Simulation summary

ZrNiSi (space group I4/mmm) by PET-OMat-S (machine-learned potential) → volume per atom 15.2 A^3/atom
Pb4Sn4S2Te3Se3 (space group P2/m) by PET-MAD-S 1.6 (machine-learned potential) → enthalpy of formation -0.47 eV per atom
MgNi2Ga, (110) surface slab, about 8 Å thick, with tin in place of the outermost gallium by r2SCAN → vacuum work function 4.13 eV
21R-SiC, Sb replacing Si (site 2 of 7), with 3.57% antimony by PBEsol → theoretical widest DOS gap near the Fermi level E_F 1.581 eV, theoretical electronic gap between occupied and empty levels 0.000 eV [experimental value: undoped SiC (21R, R3m): band gap 2.86 eV (4.2 K, indirect, exciton gap (exciton binding energy not added))]
ZrMoS4 (space group P-3m1), neutral interstitial S, cell size N_atoms = 48 by r2SCAN+rVV10 (remark: doubtful: the cells may differ in a second way, such as a distortion that only some of them made, so their differences needn't come from the stated change) → maximum host-atom displacement 1.158 Å
YFe4Si2 (space group P42/mnm) by PBEsol → enthalpy of formation -0.54 eV per atom
(11-20)-oriented Ti4SiC2As surface (space group P-6m2), d_slab = 7.7 Å by SevenNet-l3i5 (machine-learned potential) → surface formation energy 2.04 J m⁻²
(010)-oriented Y6CSe3S2 surface (space group C2/m), d_slab = 11.6 Å by r2SCAN → electronic DOS in a window of about ±0.2 eV centered on the Fermi energy 0.581 states/eV per atom
NbPtSi (space group Pnma) by WC → electronic DOS in a window of about ±0.4 eV centered on the Fermi energy 0.574 states/eV per atom
Sn2Te2Se (space group R-3m), sheet, 2 layers by rVV10 (remark: doubtful: the k-mesh, or the interpolation on it, may be too coarse) → electronic DOS in a window of about ±0.2 eV centered on the Fermi energy 0.542 states/eV per atom
NiTa2O6 (space group P42/mnm), Hf substituting for Ni, 1 in 4 by vdW-DF-C09 → theoretical widest DOS gap near the Fermi level E_F 0.488 eV, theoretical electronic gap between occupied and empty levels 0.000 eV
Ba2OsBiO6 (space group R-3) by r2SCANh (remark: not the ground state) → theoretical widest DOS gap near the Fermi level E_F 1.994 eV, theoretical electronic gap between occupied and empty levels 1.994 eV, largest single-site spin moment (m_max) 1.671 μB
Ga6P3As2Sb (space group Cm), S replacing As (site 2 of 2), 1 in every 6 substituted by HSE06 → theoretical widest DOS gap near the Fermi level E_F 1.065 eV, theoretical electronic gap between occupied and empty levels 0.000 eV
NbMo3S8, neutral Mo vacancy (site 2 of 3) in a sheet, cell size N_atoms = 36 by r2SCAN+rVV10 → vacuum work function 6.05 eV
HfGe3O8 (space group P2/m), neutral Hf vacancy, 48-atom cell, from the pure elements by PBEsol (remark: doubtful) → E_f 15.26 eV
HfNb11 (space group Cmmm), (010) surface, 13.9 Å film by PBEsol → electronic DOS in a window of about ±0.2 eV centered on the Fermi energy 1.384 states/eV per atom
(100)-oriented Nb2NiGe2 surface (space group C2/m), d_slab = 8.6 Å by HSE06 → vacuum work function 4.28 eV
MgSc2Au4In (space group R-3m) by r2SCAN → lattice constant a 4.726 Å, lattice parameter c 23.28 Å, crystal density 11.25 g/cm³, average nearest-neighbor distance 2.834 Å, minimum interatomic distance 2.787 Å
(001)-oriented ZrIr2 surface (space group I41/amd), d_slab = 12.3 Å by r2SCAN → surface formation energy 2.56 J m⁻²
Cs2TeO3 (space group P3), Ga replacing Te, 1 in every 6 substituted by mTASK → total magnetic moment per cell 1 μB, largest single-site spin moment (m_max) 0.320 μB
Ca4SnP (space group P4/mmm), neutral P vacancy, supercell size: 24 atoms, reference: pure elements by r2SCAN → E_f 4.38 eV
TlSeO2F (space group P21/m) by HSE06 → theoretical E_gap 4.50 eV
AlHfNbO6 (space group P42nm), N replacing O (site 1 of 3), with 4.17% nitrogen by HSE06 → theoretical widest DOS gap near the Fermi level E_F 2.918 eV, theoretical electronic gap between occupied and empty levels 2.918 eV, total magnetic moment per cell 1 μB, largest single-site spin moment (m_max) 0.696 μB
gamma-CuMoO4, F replacing O (site 6 of 12), 1 in every 24 substituted by PBEsol (remark: doubtful) → theoretical widest DOS gap near the Fermi level E_F 0.532 eV
HfNiGe (space group F-43m) by SevenNet-l3i5 (machine-learned potential) → speed of sound (longitudinal, polycrystalline) 4.286 km/s, isotropic aggregate V_S 1.920 km/s, Debye temperature Θ_D from the average sound velocity 250.7 K
TaCoGe (space group Pnma) by r2SCAN → volume per atom 13.8 A^3/atom
BaAgAuF12 (space group Pmm2) by vdW-DF-cx → volume per atom 16.0 A^3/atom
TaMo3SeS5Te2 (space group Cm) by HSE06+D3(BJ) (remark: doubtful: it includes the strain energy of another functional's geometry) → enthalpy of formation -0.85 eV per atom
(100)-oriented Ca2BiF surface (space group P4/nmm), d_slab = 11.6 Å by PBEsol → theoretical direct gap E_g,dir 0.689 eV
(110)-oriented Ca2AgIn surface (space group Fm-3m), d_slab = 7.9 Å by HSE06 → theoretical E_gap 0.00 eV
Ti2Nb4CN5 (space group P1), P replacing N (site 1 of 5), 1 in every 15 substituted by HSE12s → electronic DOS in a window of about ±0.4 eV centered on the Fermi energy 0.324 states/eV per atom
Zr2Ti3C5 (space group R-3m), neutral O interstitial, 40-atom cell, from the pure elements by SOGGA (remark: doubtful: it includes the strain energy of another functional's geometry) → E_f 0.51 eV